Calculated properties

- 6R-PbI₂ [R-3m], 2D sheet, 1L: revPBE+D3(BJ) electron band mass 0.28 m0
- (010) LaTaO₄ surface [P2/c], d_slab = 17.0 Å: PBE0@PBE ionization potential 8.28 eV
- α-cristobalite SiO2 [P41212], (001) surface, 8.8 Å film: PBE+D3 (remark: doubtful: it includes the strain energy of another functional's geometry) specific surface energy 1.96 J m⁻²; vs observed: SiO2 (phase not stated): mean surface energy = 0.287 J/m² (surface free energy in vacuo)
- Sn₃Ge₄Si₅ [P3m1]: LDA calculated energy of the lowest unoccupied state relative to the highest occupied state 0.000 eV